Task: estimate the HSE06, changed by as much as spin-orbit coupling changes PBE's result for Ac1 Te2 Tl1 (R-3m) (gap: HSE06, wavelength: 589, thickness: 500).
Answer: calculated band gap with spin-orbit coupling 1.60 eV

Task: estimate the r2SCAN result for half-Heusler ScNiBi (temperature: 300, carriers: electrons, doping: 19).
Answer: calculated band gap with spin-orbit coupling 0.21 eV

Q: What does r2SCAN's bands with HSE06's correction to the gap (with spin-orbit coupling) give for RbSmSe2 (R-3m) (remark: 4f levels left out)?
A: The calculated band gap with spin-orbit coupling is 2.49 eV.

Q: What does r2SCAN's bands with HSE06's correction to the gap (with spin-orbit coupling) give for Dy2 O2 Te1 (I4/mmm) (remark: 4f levels left out)?
A: The calculated band gap with spin-orbit coupling is 1.70 eV.